crystal, space group, system, functional, remark, result, experiment
cinnabar-type HgSe, P3221, -, PBE+D3(BJ), doubtful, electron effective mass 1.13 electron masses, "HgSe (zinc blende, F-43m): electron mass = 0.03 m_e"
BGa4InN6, P3m1, -, MACE-MPA-0 (machine-learned potential), -, lowest optical phonon at the zone centre (negative if imaginary) -125.3 cm⁻¹, -
CN4Zr5, C2/m, +0.8% biaxial strain in the (100) plane, r²SCAN, -, computed band gap 0.0 eV, -
In2Ga2Se3Te, P3m1, +3.38% shear strain between [11-20] and [1-100], PET-OMat-S+D3(BJ) (machine-learned potential), -, energy relative to the unstrained cell 2.080 meV/atom; shear stress 0.722 GPa, -
3R-MoSe2, R3m, -, LDA, -, volume 19 Å³ per atom, -
bronze-phase O2Ti, -, -, GW (G0W0@PBE), -, computed band gap 4.4 eV, "band gap = 3.0 eV (O2Ti (B), n-type)"
AuNa5O2S, P4/mmm, "-2.4% biaxial strain in the (001) plane, other dimensions held", PBE0@PBE, -, computed band gap 4.1 eV, -
AgGaSeTe, P4mm, -, LDA, -, formation energy 0.1 eV per atom, -